Simulation summary

Rh2CrGe (space group Fm-3m, cubic)
functional: r2SCAN meta-GGA
R at λ = 450 nm: 50 %
R at λ = 550 nm: 49 %
R at λ = 633 nm: 47 %
R at λ = 650 nm: 46 %

Sr2Pt3Sn (space group R-3m)
functional: r2SCAN meta-GGA
bulk resistivity times mean free path along the axis where the product is largest: 18.4 ×10⁻¹⁶ Ω m²

Rb2Li2P2Se6 (space group C2/m, monoclinic)
functional: r²SCAN+rVV10
electron effective mass m_n* (density of states): 1.4 m_e
effective DOS N_c (T = 300 K): 4e+19 cm⁻³
energy separation to the next conduction band: 0.35 eV
hole mass: 0.99 m_e
effective hole mass for density of states calculations: 1.3 m_e
effective density of states in the valence band at 300 K: 3.5e+19 cm⁻³

C16H24CoN6O12 (space group P-1, triclinic)
functional: r²SCAN+rVV10 shifted to the HSE06 gap
refractive index n (λ → ∞): 1.64
electronic contribution to the dielectric constant: 2.70
refractive index at 589 nm: 1.67
birefringence Δn at long wavelengths: 0.315
optical birefringence at 589 nm: 0.340
Abbe number V_d: 38

Mo2OF8 (space group C2/m)
functional: r²SCAN+U+rVV10
effective density of states in the valence band at 300 K: 1e+21 cm⁻³
energy separation to the next valence band of the same spin: 0.11 eV

Mg30CoAlO32 (space group P4/mmm, tetragonal)
functional: r²SCAN+U
EFG tensor eigenvalue V_zz for Co: -1.21 ×10²¹ V/m²
asymmetry parameter of the electric field gradient at Co: 0.00
magnitude of e²qQ/h at the Co site: 12.3 MHz
highest ν_NQR(Co): 2.64 MHz
EFG tensor eigenvalue V_zz for Al: 0.55 ×10²¹ V/m²
asymmetry parameter of the electric field gradient at Al: 0.00

Na4MgU3N8 (space group R-3m, rhombohedral)
functional: r2SCAN meta-GGA
effective mass of electrons in the (001) plane: 3.6 m_e
electron effective mass along c: 6.6 m_e

MgPd2Zn10 (space group Fmmm)
functional: r2SCAN meta-GGA
EFG tensor eigenvalue V_zz for Mg: -0.51 ×10²¹ V/m²
asymmetry parameter of the electric field gradient at Mg: 0.99
magnitude of e²qQ/h at the Mg site: 2.47 MHz
highest ν_NQR(Mg): 0.656 MHz
EFG tensor eigenvalue V_zz for Pd: -8.44 ×10²¹ V/m²
asymmetry parameter of the electric field gradient at Pd: 0.02